[PET-OMat-S (machine-learned potential)] Zr2AlC (#194), on the lattice of Nb2AlC: lowest optical phonon at the zone centre (negative if imaginary) = 80.60 cm⁻¹
[PBEsol] AlSbF6 (#12): lowest optical phonon at the zone centre (negative if imaginary) = -35.64 cm⁻¹, mean electronic relative permittivity = 2.453, long-wavelength refractive index (mean over directions) = 1.566
[r2SCAN] zinc-blende CdTe, +4.5% shear strain between [001] and [110]: lowest optical phonon at the zone centre (negative if imaginary) = 134.5 cm⁻¹
[MACE-MPA-0 (machine-learned potential)] Ba2Cu3O5 (#65): lowest optical phonon at the zone centre (negative if imaginary) = 55.20 cm⁻¹